DFT results

Formula, Case, Functional, Remark, Result
the reaction CoH(PF3)4* → CoH(PF3)3* + PF3* on Al/Co-terminated CoAl(110), -, r2SCAN+rVV10//rev-vdW-DF2, "the same calculation in rev-vdW-DF2 missed its lab check; only an estimate, as no saddle converged; the slab's lower magnetic state isn't used; a reactant or product has no intact minimum; further bonds break past the saddle", "energy barrier for the surface reaction from the adsorbed initial state 1.14 eV; Ea,app (from the gas-phase reactant) 0.52 eV"
gaseous MoCpCl(CO)3, name: tricarbonylchloro(cyclopentadienyl)molybdenum, ωB97M-V without VV10//ωB97X-D3(BJ), not checked against measurements, isotropic static electronic polarizability 22.2 Å^3
amorphous InGaZnO4 of low density (5.53 g/cm³), "O atom (bonded to 4 In at 2.08 to 2.34 Å), defect-free, quenched sample 1", r2SCAN with semicore states, such values missed their lab check; a learned potential made the glass, ¹⁷O C_Q 2.39 MHz
the 180° domain wall on (10-10) in wurtzite ZnO, "the zigzag inversion boundary IDB*, at -1% biaxial strain across the polar axis", r2SCAN meta-GGA, not checked against measurements, domain wall energy density 178.5 mJ/m²; domain-wall motion barrier per unit wall area 268.1 mJ/m²; ΔP (across the wall) 178.0 μC/cm2
In-Ga-O in the amorphous phase (In:Ga at. ratio 2:1), "Ga atom (bonded to 4 O; 3.14 Å from the defect) at an O vacancy (charge +2; the missing O was bonded to 1 In and 2 Ga; nearest metals Ga at 2.3 Å, Ga at 2.4 Å, In at 2.4 Å, Ga at 3.1 Å and Ga at 3.1 Å)", r2SCAN meta-GGA, such values missed their lab check; a learned potential made the glass; the structure isn't a minimum in HSE06; includes a lasting rearrangement of the glass, gallium-71 quadrupolar coupling C_Q -7.2 MHz; quadrupole asymmetry parameter η 0.66
monoclinic (P21/c) ZrO2 with Lu on 12.5% of the cation sites and compensating vacancies on 3.12% of the O sites, "stress-free, one quasi-random Zr28Lu4O62 cell", HSE06 on r2SCAN+rVV10 geometries, not checked against measurements, "ΔE_HOMO relative to the polar Pca2_1 phase, aligned at the anions -0.02 eV; ΔE_CBM vs polar Pca21 phase (anion alignment) -0.24 eV"
the reaction HCOOH* + F* → HCOO* + HF* on Mo(110) precovered with 7.1 F per nm², 1.12 nm² cell, harmonic transition-state theory on RPBE//rev-vdW-DF2, "the layer rearranges into a higher form than its reference, and a lower one may exist; an adsorbed state may be short-lived", base-10 logarithm of the per-site reverse rate constant in s⁻¹ at 300 °C and unit coverages 11.2
amorphous oxide with a metal composition of In:Ga:Zn = 3:2:1, "O atom (bonded to 3 In; 3.08 Å from the defect) at interstitial H (charge +1; as a hydroxyl; nearest metals In at 2.6 Å, Ga at 2.6 Å, In at 2.8 Å, In at 3.1 Å and In at 3.1 Å)", r2SCAN meta-GGA, such values missed their lab check; a learned potential made the glass; includes a lasting rearrangement of the glass, ¹⁷O C_Q 2.21 MHz; quadrupole asymmetry parameter η 0.40
W_Mo–H_ad complex in free-standing monolayer 2H-MoSe₂, -, rev-vdW-DF2, the same atoms are lower as another defect; not checked against measurements, "formation energy when neutral (from bcc W, H2 gas and bcc Mo) 2.12 eV"
a single Cu adatom at an A step (with a square microfacet) of Rh(111), -, transition-state theory on PBEsol, "the same calculation in r2SCAN+rVV10 missed its lab check on barriers; only a scale, as the barrier is under 3 kT", hop frequency per pathway on the terrace at 250 °C 1.4e+11 s⁻¹; hop frequency per pathway on the terrace at 400 °C 2.6e+11 s⁻¹
gaseous TaF4(NH2), name: amidotetrafluorotantalum, ωB97M-V//ωB97X-D3(BJ), -, energy of the relaxed cation relative to the cation at the neutral geometry -1.27 eV; energy change on structural relaxation of the anion after vertical electron attachment -0.49 eV
amorphous oxide with a metal composition of In:Ga:Zn = 10:1:1, "O atom (bonded to 2 In and 1 Ga at 1.79 to 2.12 Å), defect-free, quenched sample 1", r2SCAN meta-GGA, such values missed their lab check; a learned potential made the glass, ¹⁷O C_Q 4.94 MHz; quadrupole asymmetry parameter η 0.34
the aqueous cleavage of the Si-O bond of Si(OH)3-OSi(OH)3 (a cluster model of SiO2) by HF2⁻, "6 further explicit waters, etchant at 1 mol/L, associative path", B3LYP-D4/C-PCM, this method missed its lab check, free energy rise between the two structures that determine the ωB97M-V barrier (25 °C) 27.3 kJ mol⁻¹
helium–bismuth neutral-atom pair in isolation, "lowest electronic state found, spin-unrestricted", scalar-relativistic r2SCAN, -, ⟨S²⟩ at 0.8 Å 0.75; ⟨S²⟩ at 0.9 Å 0.75; ⟨S²⟩ at 1 Å 0.75; ⟨S²⟩ at 1.1 Å 0.75; ⟨S²⟩ at 1.2 Å 0.75; ⟨S²⟩ at 1.3 Å 0.75
gas-phase dissociation TeHPh → TePh + H, -, B2GP-PLYP-D3(BJ)//ωB97X-D3(BJ), not checked against measurements, D_0 2.56 eV
gas-phase reaction NCCHO → HCN + CO, -, ωB97M-V//PBE0-D3(BJ), this method missed its lab check on main-group barriers, ΔH‡ at 298 K for one step 267.2 kJ mol⁻¹
gas-phase ligand exchange between SiH₃N(CH₃)₂ and Al(CH₃)₂Cl to form SiH₂ClN(CH₃)₂ and AlH(CH₃)₂, -, ωB97X-D3(BJ), -, newly formed Si–Cl bond distance in product 1 2.07 Å; Mayer bond order of the new Si-Cl bond in the first product 1.11; Hirshfeld partial charge on the Si atom of the first product 0.36 e; Al–H internuclear separation for the new bond in the second-listed product 1.59 Å; Mayer bond index for the Al-H bond formed in the second product 0.94; Hirshfeld partial charge q(Al) in the second product 0.55 e
bare (110) face of tungsten, "reaction Hf(NEtMe)4 → C12H31HfN4* + H* (by C-H scission; Hf(NEtMe)4 = tetrakis(ethylmethylamido)hafnium) at a full inhibitor layer of butylphosphonic acid (bound by BuPO3H2 → PC4H10O3* + ½ H2; 5.4 per nm²), less one molecule per cell,, 1.48 nm² cell, gas at 10 Pa", transition-state theory on r2SCAN+rVV10, not checked against measurements; a higher saddle may lie on the way; an unconfirmed saddle; the reference layer relaxed to a lower form; with estimated vibrations, log10 of the attempt frequency for reaction from the adsorbed state in s⁻¹ at 250 °C 9.4; log10 of the rate constant from the adsorbed state in s⁻¹ at 250 °C -12.6
"ZrO₂ (T phase, P42/nmc symmetry)", "clamped to the polar phase's (001) plane at +2% biaxial strain, in its own lowest orientation", r2SCAN+rVV10, "the tetragonal cell is distorted, and is tetragonal only on average", calculated density 5.808 g/cm^3; effective polar-mode frequency 355 cm-1
hexagonal BN, "oxygen substitutional on nitrogen, at the measured lattice, charge 0, spin 1/2, about Cs symmetry, nucleus: N with 3 B at 1.44 to 1.45 Å, 3.7 Å from the atom with the most spin", r2SCAN on HSE06 geometries, in a test radical the isotropic part was over 25% off the all-electron value, ¹⁴N Fermi contact hyperfine constant 0.65 MHz; b(¹⁴N) in A∥ = a + 2b 0.09 MHz
Si–Si bond-breaking reaction in H2O solution between the OH⁻ anion and a corner Si(OH)-Si unit of the H-saturated Si10 cage representing a silicon (111) facet, "3 further explicit waters, etchant at 1 mol/L, direct path with no adduct", ωB97M-V/SMD//B3LYP-D4, this method missed its lab check, "complexation free energy at 25 °C (reactant complex minus separated reactants) -18.5 kJ mol⁻¹; G_TS1 − ΣG(isolated reactants) at 25 °C (forming Si–O and breaking Si–Si with H transfer) 62.0 kJ mol⁻¹; ΔG(INT) relative to isolated reactants (bond cleaved, new group on central atom, T = 25 °C) 1.0 kJ mol⁻¹; free energy of the hydrogen-transfer transition state TS2 with respect to the isolated reactants at 25 °C 11.8 kJ mol⁻¹; ΔG(separated reactants → product complex) at 25 °C -82.8 kJ mol⁻¹"
uncovered Cu(111) substrate, "one impact of a neutral 75 eV Ar atom, incident along the normal, aimed at a point 0.1 Å from the highest Cu atom, on a line that passes 0.10 Å from Cu at the top and 1.36 Å from Cu 2.1 Å below the top, slab at 0 K, depths below the host's highest atom, negative above it", r2SCAN molecular dynamics, "the pseudopotentials make the closest collision's repulsion too high; one trajectory, not a mean", instantaneous slab kinetic energy (t = 24.4 fs) 60.25 eV; instantaneous slab kinetic energy (t = 35.3 fs) 51.64 eV; instantaneous slab kinetic energy (t = 46.5 fs) 46.27 eV; instantaneous slab kinetic energy (t = 58.3 fs) 43.89 eV; instantaneous slab kinetic energy (t = 69 fs) 39.21 eV; instantaneous slab kinetic energy (t = 80 fs) 35.90 eV
"chlorinated monoclinic HfO2(-111), with 9.2 Cl per nm²", "reaction Hf* + Cl* + CH3OH(g) → Hf(OCH3)* + HCl(g) at a top Hf atom (originally bonded to 4 O and 3 Cl), 1.31 nm² cell", HSE06-D3(BJ)//r2SCAN+rVV10, not checked against measurements; includes the strain of a crowded layer; may include a rearrangement of the surface, ΔE of ligand uptake -0.42 eV
"surface-fluorinated α-Al₂O₃(0001), 15.3 F nm⁻²", "reaction AlCl* + 2 F* → Al vacancy + AlF2Cl(g) at a top Al atom (originally bonded to 3 O and 3 F), 1.37 nm² cell", rev-vdW-DF2//r2SCAN+rVV10, not checked against measurements, etch product desorption energy 3.14 eV